Computed values

At the r²SCAN level, Zn2STe in P3m1 shows a cell length a of 4.076 Å, a c-axis lattice parameter of 13.31 Å, a ρ of 5.034 g/cm3 and an average distance from each atom to its closest neighbor of 2.436 Å.